Relaxed structures from a DFT study of interstitial O near the interface of Si2N2O on Si(001)

They can include metastable forms and reference structures, such as a clean host or a free molecule. Learned potentials proposed many of the starting structures, and made any amorphous part.

A periodic cell (H8N50O26Si161, charge -2), relaxed in r2SCAN:
245
Lattice="11.5491 0 0 0 11.5491 0 -0.0578 0.2343 28.0609" pbc="T T T"
O 4.377 8.607 0.068
N 11.342 0.242 0.181
N 3.495 3.314 0.388
Si 5.536 7.475 0.524
Si 9.507 3.928 0.72
Si 6.548 11.431 0.71
Si 1.404 0.321 0.902
Si 1.376 7.76 0.881
Si 9.709 0.107 0.985
Si 5.082 3.675 1.009
Si 10.477 7.817 0.996
Si 2.076 4.028 1.145
Si 6.013 9.495 2.038
Si 1.938 9.79 2.028
Si 5.798 1.768 2.148
Si 9.596 5.891 2.082
Si 5.532 5.756 2.159
Si 9.522 2.072 2.255
Si 9.757 9.686 2.264
Si 1.675 2.087 2.417
Si 1.913 5.987 2.371
Si 3.966 9.758 3.338
Si 7.595 5.857 3.419
Si 3.799 1.905 3.517
Si 7.618 2 3.603
Si 11.458 5.785 3.593
Si 7.768 9.655 3.561
Si 0.116 9.758 3.597
Si 11.358 2.044 3.744
Si 3.815 5.927 3.7
Si 7.715 0.044 4.922
Si 3.82 3.884 4.878
Si 7.658 3.972 4.875
Si 7.686 7.735 4.9
Si 11.532 7.779 4.91
Si 3.865 7.913 4.898
Si 3.819 11.566 4.884
Si 11.511 0.074 5.012
Si 11.467 3.955 5.045
Si 5.756 0.068 6.248
Si 5.739 3.945 6.245
Si 1.925 0.072 6.297
Si 9.584 0.059 6.346
Si 1.917 3.899 6.276
Si 9.527 3.949 6.326
Si 1.928 7.794 6.262
Si 5.767 7.81 6.285
Si 9.6 7.76 6.292
Si 5.759 2.015 7.602
Si 1.935 5.837 7.608
Si 5.734 5.852 7.63
Si 1.915 1.999 7.652
Si 9.582 2.011 7.666
Si 9.587 5.85 7.685
Si 1.891 9.7 7.656
Si 5.761 9.729 7.655
Si 9.577 9.682 7.686
Si 3.845 2.03 8.988
Si 7.654 2.012 9.009
Si 11.526 2.011 8.999
Si 0.009 5.807 8.981
Si 3.821 5.824 9.008
Si 7.648 5.84 9.022
Si 3.828 9.72 9.014
Si 11.527 9.693 9.023
Si 7.654 9.724 9.05
Si 0.002 7.725 10.324
Si 3.824 7.76 10.328
Si -0.021 0.099 10.361
Si 3.835 0.132 10.361
Si 7.658 0.123 10.403
Si -0.004 3.907 10.4
Si 3.817 3.91 10.412
Si 7.661 3.907 10.409
Si 7.643 7.768 10.357
Si 9.611 7.731 11.636
Si 9.612 0.108 11.724
Si 1.911 0.169 11.719
Si 5.719 7.728 11.707
Si 1.917 7.763 11.693
Si 5.725 0.13 11.77
Si 1.896 3.904 11.815
Si 5.734 3.885 11.789
Si 9.611 3.897 11.761
Si 9.623 9.658 12.946
Si 1.905 9.748 12.951
Si 5.694 9.679 12.986
Si 5.747 5.818 13.115
Si 1.924 5.876 13.115
Si 9.575 5.861 13.058
Si 9.657 1.982 13.174
Si 1.89 2 13.261
Si 5.72 2.013 13.253
Si 7.667 9.544 14.205
Si 3.77 9.703 14.338
Si -0.001 9.828 14.278
Si 11.493 5.993 14.388
Si 7.736 1.937 14.523
Si 3.852 5.803 14.511
Si 7.678 5.776 14.469
Si 3.79 1.987 14.709
Si 11.516 2.042 14.689
Si 7.658 11.368 15.595
Si 7.602 7.749 15.731
Si 3.775 7.807 15.717
Si -0.02 8 15.665
Si 0.001 4.191 15.848
Si 7.824 3.885 15.899
Si 3.797 11.443 15.914
Si 11.44 11.495 15.94
Si 3.808 4.004 16.088
Si 9.56 8.219 16.91
Si 5.846 10.69 16.9
Si 1.853 7.866 17.083
Si 5.651 8.173 17.055
Si 5.901 3.659 17.22
Si 9.367 11.117 17.165
Si 9.738 4.421 17.322
Si 1.798 4.639 17.328
Si 1.825 11.105 17.262
O 9.29 1.002 18.003
N 1.677 6.301 18.02
N 1.903 9.447 17.977
N 9.105 9.59 18.047
N 6.089 2.185 18.253
H 10.083 3.345 18.274
O 5.316 7.245 18.407
O 1.497 3.484 18.474
Si 9.77 6.583 18.471
N 1.92 0.644 18.614
N 6.33 4.685 18.606
Si 6.152 0.489 18.733
N 8.258 7.16 19.084
Si 1.729 2.195 19.424
Si 5.501 5.956 19.404
Si 8.856 1.446 19.492
Si 6.657 3.256 19.494
Si 8.304 8.853 19.483
N 4.854 11.201 19.604
Si 3.309 0.322 19.728
Si 1.108 6.551 19.682
N 11.014 7.042 19.652
Si 1.649 9.454 19.688
N 7.496 0.475 19.877
N 4.107 5.099 19.947
H 7.894 6.68 19.902
O 6.82 9.39 19.922
N 3.378 2.031 19.951
N 8.256 3.009 19.954
O 0.067 9.651 20.013
N 2.098 7.905 20.317
O 10.134 1.155 20.441
N 2.51 10.616 20.623
Si 4.125 3.388 20.652
N 1.337 5.287 20.749
Si 10.845 8.404 20.735
O 5.721 3.108 20.828
O 6.268 6.455 20.798
Si 5.514 10.003 20.756
N 0.813 2.478 20.932
N 9.227 8.798 20.942
Si 3.003 5.446 21.199
N 4.734 8.571 21.391
Si 7.486 0.335 21.601
Si 10.856 2.052 21.596
Si 8.441 3.262 21.675
O 10.053 3.484 21.774
Si 1.342 3.893 21.791
N 3.059 3.862 21.849
Si 3.084 8.107 21.783
N 6.019 11.133 21.992
H 7.695 4.439 22.09
Si 5.901 7.426 22.089
O -0.026 8.208 22.195
Si 2.421 10.733 22.316
N 8.708 10.977 22.336
N 3.07 6.555 22.447
N 8.044 1.771 22.481
Si 8.673 9.291 22.492
N 7.17 8.443 22.729
O 3.61 11.703 22.726
O 1.073 11.394 22.86
N 2.615 9.206 22.981
Si 5.124 0.312 23.243
N 10.764 1.41 23.212
Si 9.145 0.715 23.411
N 5.154 2.03 23.367
H 6.038 2.519 23.423
N 0.799 4.27 23.422
N 5.368 6.345 23.409
H 6.849 8.645 23.678
O 7.943 5.964 23.816
Si 11.103 8.099 23.772
Si 0.832 1.067 23.903
N 2.193 2.136 23.949
N 10.52 6.517 23.939
N 9.718 9.136 23.917
Si 3.744 5.989 23.973
Si 3.869 2.613 24.306
N 3.489 4.317 24.421
Si 11.318 5.122 24.422
Si 6.519 6.018 24.581
Si 1.885 3.698 24.677
Si 2.314 9.261 24.682
Si 9.189 5.937 24.809
N 5.404 11.356 24.838
N 0.847 8.273 24.876
H 1.967 10.648 24.912
N 8.542 11.586 24.906
N 9.88 4.358 25.012
H 5.126 10.435 25.17
O 6.501 4.59 25.345
N 3.121 6.876 25.258
Si 9.24 10.063 25.291
O 0.604 0.705 25.463
O 6.512 7.365 25.49
N 0.687 5.532 25.85
O 3.562 9.209 25.761
Si 1.532 7.008 25.852
N 4.134 2.087 25.969
Si 5.439 0.997 26.08
N 6.892 1.984 26.088
O 8.853 6.69 26.212
O 8.159 9.257 26.185
N 9.823 1.753 26.323
N 1.641 3.244 26.343
O 10.457 10.514 26.273
Si 8.275 1.006 26.372
Si 9.783 3.449 26.449
Si 7.665 7.77 26.55
Si 11.009 0.495 26.555
Si 6.886 3.634 26.626
Si 3.672 7.887 26.834
Si 2.953 2.438 27.157
Si 0.814 4.446 27.251
N 8.393 3.892 27.365
O 4.761 6.736 27.355
N 1.979 7.618 27.391
O 5.474 11.722 27.481
N 10.804 4.008 27.701
O 5.82 4.069 27.692
H 9.976 8.174 27.655
O 2.414 1.015 27.791
N 8.155 0.317 28.007
O 7.086 7.726 28.033

A periodic cell (H8N50O26Si161, charge +2), relaxed in r2SCAN:
245
Lattice="11.5491 0 0 0 11.5491 0 -0.0578 0.2343 28.0609" pbc="T T T"
O 7.358 7.457 0.103
N 11.31 0.231 0.163
O 1.363 4.902 0.299
N 3.502 3.31 0.436
Si 9.503 3.884 0.659
Si 6.535 11.474 0.67
Si 1.366 0.331 0.881
Si 5.12 3.681 0.948
Si 5.893 7.615 0.857
Si 1.415 7.737 0.931
Si 9.693 0.08 0.975
Si 10.526 7.784 1.012
Si 2.236 4.039 1.396
Si 1.917 9.804 2.048
Si 5.832 1.792 2.137
Si 9.69 5.833 2.076
Si 5.973 9.631 2.105
Si 9.536 2.057 2.242
Si 5.63 5.705 2.218
Si 9.777 9.655 2.253
Si 1.689 2.04 2.467
Si 2.053 6.053 2.551
Si 7.706 5.8 3.446
Si 3.92 9.77 3.389
Si 3.836 1.9 3.523
Si 7.65 1.98 3.603
Si 11.527 5.783 3.631
Si 7.805 9.611 3.567
Si 0.111 9.753 3.621
Si 11.359 2.033 3.76
Si 3.957 5.962 3.812
Si 3.874 3.875 4.92
Si 7.7 3.934 4.913
Si 7.724 7.697 4.92
Si 0.01 7.775 4.944
Si 3.865 11.587 4.926
Si 7.726 11.569 4.924
Si 11.527 0.069 5.038
Si 3.928 7.947 4.985
Si 11.506 3.946 5.075
Si 1.948 0.069 6.313
Si 5.795 0.058 6.283
Si 1.956 3.887 6.297
Si 5.788 3.926 6.283
Si 1.957 7.791 6.291
Si 5.833 7.822 6.338
Si 9.632 7.757 6.316
Si 9.567 3.928 6.353
Si 9.597 11.589 6.356
Si 5.794 2.002 7.641
Si 1.96 5.831 7.629
Si 1.947 1.988 7.676
Si 9.605 1.99 7.686
Si 5.764 5.847 7.656
Si 9.611 5.843 7.701
Si 1.925 9.699 7.678
Si 5.809 9.733 7.702
Si 9.602 9.676 7.71
Si 0.004 1.998 9.011
Si 3.877 2.018 9.012
Si 7.687 2.004 9.04
Si 0.031 5.797 8.992
Si 3.85 5.815 9.025
Si 7.677 5.83 9.042
Si 0.006 9.691 9.036
Si 3.861 9.715 9.033
Si 7.696 9.726 9.088
Si 0.023 7.722 10.329
Si 3.846 7.755 10.341
Si 0.005 0.092 10.376
Si 3.86 0.119 10.379
Si 7.688 0.119 10.433
Si 0.013 3.898 10.405
Si 3.835 3.902 10.425
Si 7.682 3.904 10.428
Si 7.669 7.763 10.373
Si 9.637 7.72 11.649
Si 9.643 0.105 11.746
Si 1.936 0.167 11.73
Si 5.744 7.717 11.719
Si 1.935 7.756 11.697
Si 5.75 0.127 11.788
Si 1.911 3.899 11.819
Si 5.753 3.879 11.802
Si 9.635 3.891 11.772
Si 1.918 9.741 12.947
Si 9.639 9.65 12.952
Si 5.712 9.672 12.992
Si 5.764 5.811 13.122
Si 1.936 5.87 13.114
Si 9.587 5.854 13.065
Si 9.671 1.985 13.185
Si 1.904 1.999 13.262
Si 5.733 2.007 13.261
Si 7.689 9.53 14.22
Si 3.781 9.695 14.339
Si 0.019 9.828 14.285
Si 11.509 5.989 14.393
Si 7.748 1.937 14.537
Si 3.861 5.801 14.512
Si 7.693 5.765 14.48
Si -0.016 2.045 14.697
Si 3.799 1.992 14.714
Si 7.655 11.367 15.591
Si 7.599 7.736 15.742
Si 3.784 7.802 15.714
Si -0.024 7.995 15.662
Si 0.003 4.19 15.849
Si 7.828 3.882 15.914
Si 3.806 11.444 15.899
Si 11.438 11.501 15.931
Si 3.814 4.006 16.085
Si 9.561 8.219 16.912
Si 5.845 10.689 16.902
Si 1.859 7.867 17.083
Si 5.649 8.173 17.07
Si 5.898 3.67 17.237
Si 9.367 11.117 17.177
Si 9.745 4.415 17.332
Si 1.803 4.652 17.331
Si 1.827 11.104 17.254
O 9.282 1.006 17.997
N 1.69 6.311 18.021
N 1.905 9.447 17.965
N 9.097 9.586 18.044
N 6.088 2.195 18.259
H 10.101 3.347 18.289
O 5.317 7.265 18.431
O 1.494 3.505 18.477
Si 9.767 6.577 18.473
N 1.932 0.659 18.586
N 6.312 4.695 18.626
Si 6.154 0.5 18.732
N 8.252 7.151 19.082
Si 1.727 2.202 19.405
Si 5.502 5.977 19.43
Si 8.849 1.456 19.488
Si 6.647 3.264 19.51
Si 8.29 8.844 19.481
N 11.017 7.046 19.64
N 4.855 11.209 19.599
Si 3.315 0.344 19.707
Si 1.113 6.561 19.683
Si 1.646 9.46 19.677
N 7.495 0.478 19.872
N 3.374 2.053 19.941
H 7.904 6.67 19.908
O 6.808 9.388 19.919
N 8.248 3.017 19.964
N 4.106 5.136 19.992
O 0.062 9.659 19.988
N 2.098 7.918 20.33
O 10.124 1.155 20.439
N 2.504 10.635 20.595
Si 4.117 3.409 20.654
Si 10.841 8.414 20.709
O 5.709 3.115 20.842
N 1.337 5.306 20.763
O 6.27 6.474 20.835
Si 5.508 10.009 20.751
N 0.805 2.472 20.916
N 9.219 8.785 20.938
Si 2.994 5.468 21.24
N 4.72 8.586 21.423
Si 7.486 0.338 21.592
Si 10.847 2.052 21.586
Si 8.438 3.266 21.684
O 10.053 3.487 21.778
Si 1.337 3.887 21.752
Si 3.068 8.133 21.803
N 3.051 3.868 21.862
N 6.019 11.138 21.992
H 7.701 4.444 22.119
Si 5.899 7.454 22.11
O -0.015 8.235 22.17
Si 2.414 10.785 22.271
N 8.712 10.978 22.324
N 8.035 1.772 22.487
N 3.031 6.583 22.51
Si 8.672 9.296 22.478
O 3.603 0.206 22.679
N 7.152 8.488 22.741
O 1.068 11.419 22.849
N 2.598 9.269 22.983
Si 5.113 0.331 23.217
N 10.747 1.415 23.215
Si 9.129 0.709 23.405
N 5.165 2.04 23.4
H 6.045 2.538 23.428
N 0.792 4.238 23.392
N 5.355 6.405 23.471
H 6.754 8.856 23.607
Si 11.084 8.083 23.722
N 10.483 6.505 23.847
Si 0.808 1.083 23.895
O 7.902 6.055 23.855
N 9.717 9.124 23.91
N 2.197 2.122 23.971
Si 3.751 5.985 23.987
Si 3.87 2.618 24.312
Si 11.27 5.104 24.311
N 3.481 4.324 24.423
Si 1.88 3.687 24.64
Si 6.491 5.962 24.617
Si 2.191 9.37 24.637
Si 9.185 5.953 24.783
N 0.86 8.235 24.826
N 5.341 11.356 24.823
N 8.479 11.541 24.888
N 9.84 4.35 24.955
H 1.799 10.71 24.96
H 5.129 10.413 25.126
O 6.497 4.456 25.222
Si 9.187 10.023 25.275
N 3.175 6.778 25.415
O 0.561 0.731 25.464
O 3.463 9.287 25.725
N 0.599 5.571 25.756
O 6.421 7.093 25.794
Si 1.48 7.005 25.858
N 4.114 2.11 25.996
Si 5.378 0.971 26.079
N 6.833 1.938 26.147
O 8.07 9.183 26.123
O 8.925 6.69 26.213
Si 8.222 0.953 26.347
N 9.752 1.713 26.284
N 1.646 3.302 26.338
O 10.394 10.491 26.276
Si 9.709 3.405 26.371
Si 10.954 0.476 26.529
Si 6.84 3.61 26.587
Si 7.697 7.692 26.6
Si 3.534 7.941 26.649
Si 0.669 4.465 27.066
Si 2.926 2.472 27.166
N 8.347 3.883 27.327
N 1.961 7.713 27.38
O 5.42 11.659 27.477
N 10.765 3.892 27.618
O 5.768 4.223 27.596
O 4.693 7.996 27.749
H 10.085 8.139 27.652
O 2.377 1.048 27.79
N 8.13 0.275 28.006

A periodic cell (H8N50O26Si161, charge +1, net moment 1 μB), relaxed in r2SCAN:
245
Lattice="11.5491 0 0 0 11.5491 0 -0.0578 0.2343 28.0609" pbc="T T T"
O 7.35 7.457 0.1
N 11.303 0.229 0.159
O 1.361 4.9 0.291
N 3.497 3.306 0.43
Si 9.496 3.883 0.662
Si 6.526 11.475 0.673
Si 1.361 0.326 0.882
Si 5.114 3.685 0.944
Si 5.884 7.616 0.858
Si 1.408 7.732 0.934
Si 9.685 0.079 0.976
Si 10.521 7.781 1.01
Si 2.231 4.036 1.394
Si 1.91 9.802 2.039
Si 5.827 1.796 2.128
Si 9.683 5.833 2.072
Si 5.967 9.631 2.101
Si 9.529 2.054 2.237
Si 5.617 5.706 2.214
Si 9.77 9.655 2.248
Si 1.676 2.038 2.454
Si 2.05 6.046 2.548
Si 7.697 5.803 3.442
Si 3.913 9.771 3.387
Si 3.827 1.908 3.514
Si 7.643 1.983 3.599
Si 11.522 5.783 3.628
Si 7.8 9.61 3.565
Si 0.105 9.752 3.617
Si 11.353 2.035 3.756
Si 3.949 5.97 3.814
Si 3.857 0.044 4.915
Si 3.868 3.879 4.91
Si 7.695 3.935 4.907
Si 7.717 7.699 4.917
Si 0.005 7.776 4.937
Si 7.719 11.572 4.917
Si 11.52 0.071 5.028
Si 3.926 7.952 4.983
Si 11.498 3.946 5.067
Si 1.941 0.072 6.306
Si 5.788 0.061 6.276
Si 1.95 3.891 6.289
Si 5.78 3.93 6.277
Si 9.562 3.932 6.349
Si 1.951 7.794 6.287
Si 5.828 7.826 6.34
Si 9.627 7.758 6.313
Si 9.591 11.59 6.35
Si 5.789 2.006 7.633
Si 1.956 5.832 7.623
Si 1.941 1.993 7.668
Si 9.599 1.993 7.679
Si 5.759 5.848 7.651
Si 9.605 5.843 7.698
Si 1.919 9.703 7.672
Si 5.804 9.739 7.7
Si 9.595 9.678 7.706
Si -0.002 2.001 9.006
Si 3.869 2.021 9.005
Si 7.681 2.007 9.034
Si 0.027 5.801 8.989
Si 3.843 5.818 9.021
Si 7.671 5.835 9.04
Si 0 9.694 9.033
Si 3.854 9.719 9.03
Si 7.69 9.731 9.087
Si 0.019 7.724 10.327
Si 3.841 7.757 10.338
Si -0.001 0.096 10.373
Si 3.854 0.125 10.376
Si 7.683 0.125 10.432
Si 0.009 3.901 10.403
Si 3.832 3.905 10.422
Si 7.678 3.906 10.424
Si 7.663 7.766 10.371
Si 9.631 7.726 11.645
Si 9.636 0.11 11.744
Si 1.929 0.168 11.729
Si 5.737 7.722 11.715
Si 1.931 7.759 11.697
Si 5.744 0.131 11.784
Si 1.907 3.9 11.818
Si 5.748 3.882 11.798
Si 9.629 3.894 11.77
Si 1.914 9.743 12.951
Si 5.707 9.676 12.989
Si 9.635 9.654 12.951
Si 5.759 5.814 13.12
Si 1.932 5.872 13.115
Si 9.584 5.858 13.063
Si 9.668 1.987 13.186
Si 1.9 2.001 13.263
Si 5.73 2.012 13.26
Si 7.68 9.538 14.212
Si 3.779 9.699 14.337
Si 0.012 9.828 14.282
Si 11.503 5.992 14.391
Si 7.743 1.94 14.534
Si 3.858 5.803 14.51
Si 7.688 5.771 14.476
Si -0.021 2.045 14.696
Si 3.796 1.992 14.712
Si 7.657 11.368 15.591
Si 7.598 7.744 15.736
Si 3.781 7.805 15.715
Si -0.023 7.998 15.663
Si 0.001 4.192 15.848
Si 7.825 3.886 15.911
Si 3.802 11.445 15.902
Si 11.436 11.498 15.935
Si 3.81 4.008 16.086
Si 9.557 8.221 16.908
Si 5.845 10.691 16.896
Si 1.856 7.868 17.077
Si 5.648 8.175 17.065
Si 5.895 3.672 17.231
Si 1.826 11.105 17.248
Si 9.363 11.117 17.171
Si 9.741 4.415 17.328
Si 1.799 4.65 17.325
O 9.279 1.007 17.998
N 1.686 6.31 18.02
N 1.904 9.448 17.966
N 9.094 9.588 18.047
N 6.081 2.195 18.259
H 10.09 3.347 18.288
O 5.315 7.268 18.431
O 1.489 3.506 18.477
Si 9.761 6.579 18.464
N 1.927 0.659 18.587
N 6.307 4.695 18.625
Si 6.147 0.498 18.726
N 8.248 7.151 19.083
Si 1.721 2.201 19.401
Si 5.498 5.978 19.426
Si 8.843 1.455 19.485
Si 6.64 3.264 19.506
Si 8.286 8.846 19.476
N 11.011 7.047 19.638
N 4.849 11.21 19.6
Si 3.309 0.343 19.704
Si 1.107 6.56 19.675
Si 1.642 9.46 19.673
N 7.488 0.478 19.872
N 3.368 2.053 19.943
H 7.904 6.671 19.91
O 6.803 9.387 19.923
N 8.24 3.016 19.964
N 4.102 5.138 19.991
O 0.059 9.661 19.993
N 2.092 7.917 20.329
O 10.115 1.155 20.441
N 2.499 10.635 20.595
Si 4.111 3.41 20.651
Si 10.835 8.412 20.706
Si 5.501 10.011 20.749
O 5.703 3.116 20.841
N 1.33 5.307 20.761
O 6.263 6.474 20.835
N 0.798 2.473 20.914
N 9.214 8.784 20.937
Si 2.987 5.469 21.235
N 4.712 8.589 21.424
Si 7.479 0.338 21.59
Si 10.84 2.054 21.585
Si 8.43 3.264 21.682
Si 1.331 3.888 21.749
O 10.044 3.487 21.779
Si 3.06 8.133 21.8
N 3.045 3.87 21.86
N 6.012 11.138 21.992
H 7.694 4.442 22.119
Si 5.892 7.454 22.108
O -0.023 8.229 22.168
Si 2.406 10.783 22.27
N 8.704 10.978 22.323
N 8.026 1.772 22.487
N 3.024 6.583 22.508
Si 8.666 9.295 22.474
O 3.595 0.199 22.688
N 7.145 8.488 22.74
O 1.06 11.419 22.848
N 2.586 9.267 22.981
Si 5.107 0.329 23.218
N 10.739 1.416 23.213
Si 9.121 0.709 23.405
N 5.155 2.039 23.397
H 6.034 2.538 23.425
N 0.785 4.237 23.389
N 5.348 6.404 23.469
H 6.746 8.862 23.602
Si 11.075 8.079 23.719
N 10.474 6.502 23.845
Si 0.8 1.083 23.893
O 7.895 6.053 23.852
N 9.711 9.123 23.906
N 2.188 2.122 23.968
Si 3.743 5.984 23.985
Si 3.861 2.616 24.312
Si 11.262 5.101 24.31
N 3.473 4.323 24.421
Si 1.872 3.687 24.64
Si 6.484 5.96 24.614
Si 2.18 9.365 24.635
Si 9.177 5.949 24.782
N 0.851 8.229 24.824
N 5.339 11.355 24.823
N 8.47 11.54 24.886
N 9.832 4.347 24.953
H 1.78 10.703 24.958
H 5.122 10.413 25.125
O 6.491 4.453 25.217
Si 9.18 10.023 25.272
N 3.169 6.778 25.411
O 0.552 0.73 25.461
O 3.453 9.286 25.719
N 0.595 5.564 25.751
O 6.415 7.09 25.791
Si 1.474 7.001 25.858
N 4.106 2.107 25.993
Si 5.371 0.971 26.08
N 6.826 1.938 26.143
O 8.063 9.18 26.116
O 8.917 6.687 26.21
Si 8.214 0.952 26.349
N 9.744 1.711 26.279
N 1.638 3.296 26.335
O 10.39 10.489 26.267
Si 9.701 3.403 26.372
Si 10.948 0.475 26.53
Si 6.832 3.61 26.585
Si 7.69 7.689 26.599
Si 3.525 7.942 26.649
Si 0.663 4.46 27.065
Si 2.919 2.467 27.168
N 8.339 3.881 27.324
N 1.954 7.711 27.377
O 5.413 11.657 27.474
N 10.757 3.893 27.615
O 5.76 4.229 27.59
H 10.08 8.143 27.649
O 4.688 7.999 27.741
O 2.368 1.041 27.782
N 8.121 0.274 28.001

A periodic cell (H8N50O26Si161, charge -1, net moment 1 μB), relaxed in r2SCAN:
245
Lattice="11.5491 0 0 0 11.5491 0 -0.0578 0.2343 28.0609" pbc="T T T"
O 4.527 8.4 0.09
N 11.341 0.258 0.176
Si 5.52 7.112 0.346
N 3.5 3.314 0.387
Si 9.513 3.929 0.709
Si 6.559 11.497 0.669
Si 1.401 0.338 0.892
Si 1.385 7.755 0.875
Si 9.714 0.124 0.98
Si 5.081 3.64 1.016
Si 10.485 7.816 0.988
Si 2.076 4.03 1.139
Si 1.916 9.8 2.014
Si 9.616 5.887 2.075
Si 5.988 9.729 2.144
Si 5.796 1.76 2.186
Si 5.557 5.703 2.207
Si 9.764 9.693 2.243
Si 9.528 2.081 2.253
Si 1.672 2.093 2.414
Si 1.911 5.987 2.366
Si 7.63 5.847 3.428
Si 3.908 9.771 3.364
Si 3.785 1.904 3.527
Si 7.634 1.999 3.613
Si 11.465 5.786 3.599
Si 7.804 9.659 3.582
Si 0.109 9.76 3.599
Si 11.36 2.049 3.746
Si 3.804 5.933 3.7
Si 7.722 0.054 4.943
Si 3.825 3.887 4.884
Si 7.665 3.967 4.89
Si 7.685 7.729 4.906
Si 11.533 7.782 4.91
Si 3.867 7.911 4.909
Si 3.812 11.581 4.912
Si 11.514 0.079 5.013
Si 11.472 3.957 5.049
Si 1.916 0.075 6.315
Si 5.759 0.068 6.26
Si 1.92 3.904 6.28
Si 5.742 3.948 6.252
Si 9.536 3.952 6.336
Si 1.925 7.799 6.268
Si 5.77 7.814 6.294
Si 9.605 7.763 6.295
Si 9.595 0.061 6.359
Si 5.761 2.018 7.611
Si 1.938 5.84 7.613
Si 5.736 5.854 7.636
Si 1.917 2.006 7.661
Si 9.585 2.015 7.675
Si 9.588 5.854 7.69
Si 1.892 9.701 7.666
Si 5.763 9.731 7.666
Si 9.579 9.682 7.693
Si 3.847 2.032 8.996
Si 7.657 2.014 9.016
Si 11.529 2.015 9.008
Si 0.011 5.811 8.985
Si 3.823 5.827 9.014
Si 7.65 5.843 9.027
Si 3.829 9.721 9.022
Si 11.528 9.693 9.032
Si 7.657 9.726 9.058
Si 0.004 7.726 10.332
Si 3.826 7.761 10.335
Si -0.019 0.101 10.366
Si 3.836 0.134 10.367
Si 7.659 0.125 10.409
Si -0.003 3.912 10.405
Si 3.819 3.913 10.418
Si 7.662 3.91 10.414
Si 7.644 7.77 10.363
Si 9.612 7.732 11.642
Si 9.614 0.11 11.728
Si 1.912 0.171 11.724
Si 5.72 7.73 11.713
Si 1.919 7.763 11.699
Si 5.727 0.132 11.775
Si 1.897 3.906 11.819
Si 5.735 3.888 11.794
Si 9.612 3.9 11.765
Si 9.624 9.66 12.949
Si 1.905 9.749 12.955
Si 5.695 9.681 12.991
Si 5.748 5.82 13.12
Si 1.925 5.877 13.12
Si 9.575 5.863 13.063
Si 9.658 1.984 13.177
Si 1.891 2.002 13.264
Si 5.721 2.015 13.257
Si 7.668 9.545 14.208
Si 3.77 9.705 14.342
Si -0.001 9.83 14.28
Si 11.494 5.994 14.392
Si 7.737 1.938 14.526
Si 3.853 5.804 14.514
Si 7.679 5.777 14.473
Si 3.79 1.99 14.712
Si 11.515 2.043 14.692
Si 7.659 11.369 15.598
Si 3.774 7.809 15.719
Si 7.603 7.75 15.734
Si -0.021 8.001 15.667
Si 7.826 3.885 15.901
Si -0.001 4.192 15.85
Si 3.796 11.446 15.916
Si 11.439 11.497 15.941
Si 3.808 4.006 16.09
Si 9.56 8.219 16.913
Si 5.846 10.691 16.9
Si 1.851 7.868 17.084
Si 5.651 8.174 17.055
Si 5.902 3.66 17.22
Si 9.368 11.117 17.167
Si 9.737 4.421 17.325
Si 1.796 4.638 17.329
Si 1.824 11.105 17.262
O 9.293 1.002 18.005
N 1.67 6.302 18.02
N 1.9 9.448 17.977
N 9.104 9.59 18.05
N 6.089 2.187 18.254
H 10.083 3.344 18.277
O 5.315 7.246 18.407
O 1.495 3.48 18.473
Si 9.764 6.583 18.476
N 1.913 0.637 18.621
N 6.337 4.686 18.604
Si 6.149 0.491 18.732
N 8.252 7.161 19.087
Si 1.726 2.191 19.422
Si 5.501 5.953 19.397
Si 8.856 1.446 19.492
Si 6.659 3.258 19.494
Si 8.301 8.854 19.483
N 4.85 11.202 19.602
Si 3.303 0.318 19.733
Si 1.098 6.554 19.678
N 11.006 7.047 19.66
Si 1.639 9.46 19.686
N 7.494 0.477 19.877
N 4.104 5.091 19.93
H 7.891 6.681 19.907
O 6.818 9.395 19.919
N 3.375 2.027 19.952
N 8.257 3.009 19.957
O 0.058 9.659 20.011
N 2.084 7.91 20.313
O 10.13 1.152 20.448
Si 4.125 3.385 20.644
N 2.507 10.611 20.633
N 1.333 5.283 20.739
Si 10.839 8.414 20.737
Si 5.511 10.007 20.747
O 5.72 3.109 20.828
O 6.257 6.448 20.801
N 0.812 2.474 20.934
N 9.219 8.797 20.947
Si 3.001 5.441 21.176
N 4.73 8.574 21.377
Si 7.484 0.337 21.599
Si 10.856 2.05 21.598
Si 8.443 3.262 21.676
O 10.055 3.481 21.782
Si 1.341 3.894 21.781
N 3.06 3.864 21.845
Si 3.083 8.11 21.764
N 6.016 11.137 21.989
H 7.697 4.437 22.095
Si 5.891 7.432 22.078
O -0.033 8.242 22.204
Si 2.422 10.721 22.328
N 8.702 10.976 22.34
N 3.072 6.554 22.418
N 8.043 1.772 22.485
Si 8.66 9.291 22.492
N 7.155 8.451 22.724
O 3.604 11.704 22.734
O 1.075 11.377 22.881
N 2.631 9.192 22.989
Si 5.12 0.318 23.233
N 10.767 1.405 23.217
Si 9.144 0.713 23.408
N 5.154 2.038 23.367
H 6.035 2.533 23.377
N 0.8 4.277 23.416
N 5.357 6.366 23.417
H 6.811 8.683 23.658
O 7.932 5.972 23.816
Si 11.089 8.12 23.776
Si 0.837 1.064 23.903
N 2.195 2.143 23.948
Si 3.727 6.004 23.943
N 10.521 6.527 23.928
N 9.685 9.129 23.935
Si 3.869 2.633 24.293
N 3.481 4.342 24.427
Si 11.318 5.13 24.408
Si 6.51 6.035 24.581
Si 1.881 3.704 24.667
Si 2.351 9.224 24.693
Si 9.19 5.943 24.791
N 5.405 11.366 24.833
N 0.815 8.312 24.898
H 2.026 10.624 24.914
N 8.533 11.584 24.909
N 9.881 4.365 25.001
N 3.068 6.958 25.181
H 5.127 10.448 25.172
Si 9.229 10.064 25.307
O 6.489 4.618 25.366
O 0.618 0.701 25.467
O 6.519 7.389 25.494
N 0.681 5.543 25.847
Si 1.49 7.034 25.84
O 3.59 9.221 25.823
N 4.138 2.111 25.96
Si 5.438 1.018 26.056
N 6.895 1.998 26.079
O 8.866 6.694 26.202
N 9.827 1.761 26.311
N 1.642 3.255 26.337
O 8.168 9.267 26.253
O 10.45 10.523 26.281
Si 8.278 1.02 26.353
Si 9.79 3.457 26.436
Si 11.012 0.501 26.546
Si 7.684 7.767 26.546
Si 6.893 3.644 26.622
Si 3.667 7.836 26.784
Si 2.952 2.446 27.144
Si 0.816 4.455 27.243
O 4.684 6.536 27.192
N 8.403 3.901 27.355
N 1.995 7.601 27.386
O 5.464 11.75 27.47
H 9.981 8.163 27.649
N 10.81 4.01 27.694
O 5.855 4.06 27.729
O 2.418 1.024 27.786
N 8.153 0.343 28.001
O 7.062 7.612 28.026
